First-principles data

Crystal	Symmetry	System	Method	Remark	Result
the gas-phase addition W((CH3)3CN)2(N(CH3)2)2 + N2H4 → W((CH3)3CNH)((CH3)3CN)(N(CH3)2)2(NH2NH)	-	-	r2SCAN-D4//ωB97X-D3(BJ)	not checked against measurements	enthalpy change from reactants to products at 298 K -18.4 kJ mol⁻¹
bare InSb(110)	-	reaction Ga(C2H5)3(g) → Ga(C2H5)2* + C2H5* (dissociative adsorption; Ga(C2H5)2 goes to the Sb atom and C2H5 to the In atom) at two bonded surface atoms (bare In and bare Sb), 1.80 nm² surface cell	RPBE//r2SCAN+rVV10	not checked against measurements	E_ads of the unreacted molecule (negative = bound) 0.51 eV; energy of the product relative to the separated reactants 0.07 eV
product complex of the gas-phase protolysis Pt(MeCp)(CH3)3 + CH3SH → Pt(CH3S)(CH3)3 + MeCpH	-	singlet; MeCpH: 1-methylcyclopentadiene	r2SCAN-D4//ωB97X-D3(BJ)	not checked against measurements	relative enthalpy ΔH at 298 K (isolated reactants taken as zero) -13.5 kJ mol⁻¹
reaction (Cp)* → CHCHCHCHCH* on Co/Si-terminated CoSi2(110)	-	-	harmonic transition-state theory on optB88-vdW//rev-vdW-DF2	the same calculation in rev-vdW-DF2 missed its lab check on barriers	lg(k_fwd/s⁻¹) at 200 °C 4.3; lg(k_fwd/s⁻¹) at 300 °C 5.9; lg(k_fwd/s⁻¹) at 400 °C 7.1; log10(k_−1/s⁻¹), reverse step, T = 300 °C 4.7
zinc-blende GaAs	F-43m	O on As's site next to a vacancy of Ga, net spin 1 μB at charge -1 and 0 μB at charge -2	DD-r2SCAN	such values missed their lab check	luminescence band width at 0 K for capture of an electron by the defect with charge -1 0.15 eV; emission FWHM at 0 K for hole capture in charge state -2 0.08 eV
h-boron nitride	P63/mmc	O-vacancy pair (O_N–Vac_B), at the measured lattice, charge -1, spin 1/2, about C2v symmetry, nucleus: N with 3 B at 1.43 to 1.47 Å, 2.47 Å from the atom with the most spin, mean of 2 alike	DD-PBE0 on HSE06 geometries	-	¹⁴N isotropic hyperfine coupling constant 7.31 MHz; ¹⁴N dipolar HFCC A_dip (A∥ = A_iso + 2A_dip) 1.19 MHz; quadrupolar coupling constant CQ for nitrogen-14 -0.06 MHz; spin density integrated over the atom's Voronoi cell 0.018 electrons
Ni(CH2CHCH2)Cp adsorbed on Ni-terminated δ-Ni2Si(100) (axes b < a < c) precovered with 22.9 Ni per nm²	-	surface cell area 1.05 nm²	optB88-vdW//rev-vdW-DF2	the same calculation in rev-vdW-DF2 missed its lab check on clean surfaces	ΔEf (ref. gaseous Ni(C3H5)(C5H5)) -3.84 eV; ΔE_ads relative to the clean surface (positive = weaker adsorption) -0.73 eV
Ge-Ge bond cleavage by HF in the germanium cluster model GeH2(GeH3)-GeH3 in water	-	1 extra explicit H2O, 1 M etchant, direct path, no adduct	ωB97M-V/C-PCM//B3LYP-D4	this method missed its lab check; ωB97M-V's barriers for Ge and SiGe are far above those from measured etch rates	effective activation Gibbs energy at 25 °C (maximum rise above the lowest preceding minimum, reactants included) 226.5 kJ mol⁻¹; base-10 logarithm of the per-bond Eyring rate in s⁻¹ at 25 °C and an etchant concentration of 1 mol L⁻¹ -26.9
bare α-Al2O3(0001) slab	-	band of the antisymmetric Si-C stretch of CH3 bonded to Si (mixed with the rock of CH3 bonded to Si; skeletal bend at Si bonded to two C, N and O; the higher in wavenumber of 2 such; one mode per cell) at the reacting site after the step SiMe2(NMe2)2 → SiMe2(NMe2)* + NMe2*, cell area 1.4 nm²	GGA-PBEsol	not checked against measurements; other bonds also changed, which the equation doesn't show; the product may have lower forms; rough, from few k-points	in-plane IR intensity per cell (x + y) 240 km/mol
the gas-phase ligand exchange Ir(CH3)F5 + Al(CH3)3 → Ir(CH3)2F4 + Al(CH3)2F	-	-	ωB97X-D3(BJ)	-	first reactant's reacting Ir–F bond length 1.84 Å; Mayer's bond order for the reacting iridium-fluorine bond in the first-listed reactant 0.94; q_Hirshfeld(Ir) in the first reactant 0.80 e; length of the reacting Al–C bond in the second reactant 1.96 Å; MBO of the reacting Al–C bond in reactant 2 1.05; Al Hirshfeld charge (reactant 2) 0.59 e
OH-terminated anatase TiO2(001) (4.7 terminal OH nm⁻²)	-	N atom (in C4H13N2OTi; bonded to 2 C and Ti; one of 2 alike) of the adsorbed product of the step O-Ti(NMe2)3* + OH → O-Ti(NMe2)2(OH)* + NMe2 (earlier: Ti(NMe2)4 binds at O-H and loses NMe2 as HNMe2), 0.78 nm⁻² coverage	r2SCAN+rVV10	the real surface's full reconstruction is left out; the product may have lower forms	bond length d(N-C) 1.45 Å; bond length d(N-Ti) 1.90 Å; height h above the top non-H atom of the adsorbate-free slab 2.2 Å
Al3Ni2	P-3m1	diffusion of interstitial F, along [001], the slowest diffusion direction	r2SCAN+rVV10 + harmonic transition-state theory on rescaled r2SCAN geometries and vibrations	not checked against measurements; the barrier within one plane is at rougher settings; one saddle of the network is mostly a move of host atoms, with an assumed prefactor; one hop wasn't confirmed by a DFT saddle, so a barrier may be higher; reaching this path from the most stable site may cost more	log₁₀ D (D in m²/s) at 100 °C -53.5; log₁₀ D (D in m²/s) at 400 °C -32.1; log₁₀ D (D in m²/s) at 800 °C -22.3; effective activation energy of diffusivity, −kB d(ln D)/d(1/T), at 400 °C 3.54 eV; log10 of the diffusion pre-exponential factor D0 (m²/s) at 400 °C -5.6
amorphous phase of In-Ga-Zn-O with 1:1:4 cation stoichiometry	-	O atom (bonded to 1 In and 3 Zn; 2.59 Å from the defect) at interstitial H (charge -1; as a hydroxyl; nearest metals Zn at 2.3 Å, Zn at 2.7 Å, Zn at 2.7 Å, Ga at 2.8 Å and In at 2.8 Å)	r²SCAN	not checked against measurements; a learned potential made the glass; metals trap two of the electrons, and in HSE06 such forms are almost never as stable as charge +1; includes a lasting rearrangement of the glass; without the cell's charged background, about 0.2 eV higher per unit of positive charge; with the core hole its sign may differ	initial-state O 1s core-level shift (CLS) from the mean O binding energy in the defect-free film -0.18 eV; change in the atom's initial-state O 1s binding energy on introducing the defect 0.01 eV
amorphous oxide of In and Ga in the atomic ratio 1:5	-	O atom (bonded to 3 Ga; 2.49 Å from the defect) at interstitial H (charge -1; as a hydroxyl; nearest metals Ga at 2.6 Å, Ga at 2.6 Å, Ga at 2.8 Å, Ga at 2.8 Å and In at 3.0 Å)	HSE06 on r2SCAN geometries	such values missed their lab check; a learned potential made the glass; the structure isn't a minimum in HSE06; metals trap two of the electrons, and in HSE06 such forms are almost never as stable as charge +1; includes a lasting rearrangement of the glass	electric quadrupole coupling constant C_Q of the O-17 nucleus 4.60 MHz
amorphous phase of In-Ga-Zn-O with 3:2:1 cation stoichiometry	-	Ga atom (bonded to 5 O at 1.88 to 2.32 Å), undefected host, quenched structure no. 5	LAK on r2SCAN geometries	such values missed their lab check; a learned potential made the glass	⁷¹Ga quadrupolar coupling constant C_Q -17.2 MHz
MoO2Br2(ads) → MoO2Br(ads) + Br(ads) on Mo(321) at a H precoverage of 10.8 nm⁻²	-	surface cell area 1.11 nm²	rev-vdW-DF2	this method missed its lab check on clean surfaces' barriers; the layer rearranges into a higher form than its reference, and a lower one may exist; the clean surface's value is doubtful	transition-state energy relative to that on the clean surface, both referenced to the gas phase 1.46 eV
gaseous YH(NMe2)2	-	name: bis(dimethylamido)hydridoyttrium	binary-encounter-Bethe (BEB) theory on Hartree-Fock orbitals with an ωB97M-V threshold	not checked against measurements	Maxwellian electron-impact ionization rate coefficient at Te = 2 eV 9.8e-16 m³/s; Maxwellian electron-impact ionization rate coefficient at Te = 3 eV 6.1e-15 m³/s; Maxwellian electron-impact ionization rate coefficient at Te = 5 eV 3.3e-14 m³/s; Maxwellian electron-impact ionization rate coefficient at Te = 10 eV 1.5e-13 m³/s
the reaction CH3CH(CH3)OH* → CH3C(CH3)OH* + H* on Ir(111) precovered with 1.9 hfac per nm²	-	1.61 nm² cell, hfac: hexafluoroacetylacetonate	harmonic transition-state theory on optB88-vdW//rev-vdW-DF2	the same calculation in rev-vdW-DF2 missed its lab check on clean surfaces' barriers; the barrier may be too low, as DFT didn't follow the whole path; may be too fast, as any rise to the separated fragments isn't counted	lg(k_fwd/s⁻¹) at 200 °C 9.1; lg(k_fwd/s⁻¹) at 300 °C 10.0; lg(k_fwd/s⁻¹) at 400 °C 10.6
electron-impact ion-pair formation from gas-phase BH2(NiPr2) giving BH(NiPr2)⁺ and H⁻	-	-	PBE0-D3(BJ)//ωB97X-D3(BJ)	not checked against measurements	thermochemical onset at 0 K 9.60 eV
(010)-oriented monoclinic ZrO2 between two (001)-oriented TiN electrodes with O added at an areal density of 5.5 nm⁻²	-	Ti atom (bonded to 5 N at 2.07 to 2.16 Å; 2.2 Å from the defect's centre; 4.3 Å into the electrode from the electrode's other outer plane) at an N vacancy (4.3 Å into the electrode from the electrode's outer plane) in a stack	LAK ΔSCF on r2SCAN geometries	atoms' shifts narrowly missed their lab check; one small model of the interface	Ti 2p3/2 core-electron binding energy (CEBE) from the Fermi level, with one-line calibration to experiment 454.69 eV; Ti 2p XPS chemical shift from the mean line of the electrode interior in the defect-free stack -0.23 eV
gaseous GeH2(OMe2)	-	name: (dimethyl ether)dihydridogermanium	binary-encounter-Bethe (BEB) theory on G0W0 levels//ωB97X-D3(BJ)	not checked against measurements	total ionization cross section at an incident electron energy of 10 eV 0.670 Å²; total ionization cross section at an incident electron energy of 12 eV 1.59 Å²; total ionization cross section at an incident electron energy of 15 eV 3.10 Å²; total ionization cross section at an incident electron energy of 20 eV 5.89 Å²; total ionization cross section at an incident electron energy of 30 eV 9.78 Å²; total ionization cross section at an incident electron energy of 50 eV 12.5 Å²
amorphous In-Ga-Zn oxide (In:Ga:Zn = 2:3:1)	-	O atom (bonded to 1 In, 2 Ga and 1 Zn; 3.43 Å from the defect) at interstitial H (charge +1; as a hydroxyl; nearest metals Zn at 2.5 Å, Ga at 2.6 Å, In at 2.6 Å, In at 2.7 Å and In at 2.7 Å)	r²SCAN	not checked against measurements; a learned potential made the glass; without the cell's charged background, about 0.2 eV higher per unit of positive charge; with the core hole its sign may differ	initial-state O 1s core-level shift (CLS) from the mean O binding energy in the defect-free film 0.13 eV; change in the atom's initial-state O 1s binding energy on introducing the defect 0.12 eV
the Si vacancy on Si-terminated C11b MoSi2(101)	-	ideal cut, lowest-energy termination	GGA-PBEsol	not checked against measurements; this ideal face wouldn't be stable in equilibrium; may not be converged with the cell's size	effective formation energy E_f,eff at T = 300 °C, referenced to the stoichiometric bulk 1.64 eV
gas-phase dissociative ionization e⁻ + NbCl5(SMe2) → NbCl4(SMe2)⁺ + Cl + 2 e⁻	-	-	ωB97M-V//ωB97X-D3(BJ)	not checked against measurements	thermochemical onset at 0 K 10.13 eV
interface-adjacent As vacancy in the Al2O3/In0.5Ga0.5As(001) heterostructure with a cation-terminated In0.5Ga0.5As surface	-	depth 2.0 Å into In0.5Ga0.5As from interface 1 (top cation-terminated In0.5Ga0.5As(001)/Al2O3 interface), bonded to 2 Ga and 2 In	TASK	one site in one model; includes a wider rearrangement of the stack; the same calculation in HSE06 missed its lab check	(+1/-1) charge transition level above the VBM of In0.5Ga0.5As 0.53 eV
disilicon dinitride oxide (Si2N2O)	Cmc21	substitutional Cr impurity at the Si site (Cr_Si), charge 0, spin 1, about C1 symmetry, nucleus: Cr with 1 O at 1.73 Å and 3 N at 1.82 to 1.84 Å, part of the defect and with the most spin	PBEsol on HSE06 geometries	transition-metal guests' couplings missed their lab check; the orbital term is left out, and may be large	isotropic ⁵³Cr hyperfine coupling constant 20.6 MHz; ⁵³Cr dipolar hyperfine coupling A_dip (A∥ = A_iso + 2A_dip) 7.09 MHz
hydroxylated wurtzite ZnO(0001) surface with a bridging OH density of 5.6 nm⁻²	-	reaction O-Ga(NMe2)2* + H2O → O-Ga(NMe2)(OH)* + HNMe2 (co-reactant's ligand exchange; following O-H* + Ga(NMe2)3 → O-Ga(NMe2)2* + HNMe2; the grafted Ga is bonded to one O and one OH of the surface), 1.08 nm² surface cell	r2SCAN+rVV10	the polar slab has an unscreened field	product-state bond length of the newly formed Ga–O bond 1.81 Å
the gas-phase protolysis Hf(N(CH3)2)3Cp + HCOOH → Hf(N(CH3)2)3(HCOO) + CpH	-	-	ωB97X-D3(BJ)	-	distance between the newly bonded Hf and O atoms in the first product 2.27 Å; Mayer bond order between the newly bonded Hf and O atoms in the first product 0.97; charge on Hf in the first product from Hirshfeld population analysis 0.72 e; d(H–C) of the new bond in the second product 1.11 Å; BO_Mayer(H–C) of the new bond in product 2 0.92
amorphous SiO2 with 4.1 OH/nm²	-	band of the antisymmetric C-H stretch of CH3 bonded to C (2 modes per cell) at the reacting site after the step O-H* + SiMe3(OEt) → O-SiMe2(OEt)* + CH4, cell area 1.5 nm²	rev-vdW-DF2	such values missed their lab check in r2SCAN+rVV10; one small patch, and a learned potential made the glass; the product may have lower forms	intensity-weighted band centre (harmonic) 3018 cm-1
titanium disilicide (TiSi2)	Cmcm	Mg solute, Δμi ≤ 0 and vacancy E_f ≥ 0 as the only bounds on the rich limits, no limits from other compounds	RPBE on r2SCAN geometries	the same calculation in r2SCAN missed its lab check	Q (V_Si mechanism, equilibrium, Ti-rich, from the most stable site) 0.65 eV; equilibrium activation energy Q for diffusion via Si vacancies in the Si-rich limit, measured from its lowest-energy site 1.34 eV
amorphous In-Ga-Zn oxide (In:Ga:Zn = 1:2:1)	-	Ga atom (bonded to 4 O; 3.94 Å from the defect) at an O vacancy with one H 3.5 Å away (charge -1; as H on metal; the missing O was bonded to 1 In and 2 Ga; the metals nearest to the vacant site are In at 1.5 Å, Ga at 1.7 Å, In at 2.6 Å, Ga at 2.9 Å and Ga at 3.2 Å)	HSE06 on r2SCAN geometries	such values missed their lab check; a learned potential made the glass; metals trap two of the electrons, and in HSE06 such forms are almost never as stable as charge +1	⁷¹Ga quadrupolar coupling constant C_Q 22.7 MHz
NiCl2·(CH3)3CNH2 reactant complex preceding gas-phase protolysis to Ni((CH3)3CNH)Cl + HCl	-	triplet state	r2SCAN-D4//ωB97X-D3(BJ)	not checked against measurements	relative enthalpy ΔH at 298 K (isolated reactants taken as zero) -140.9 kJ mol⁻¹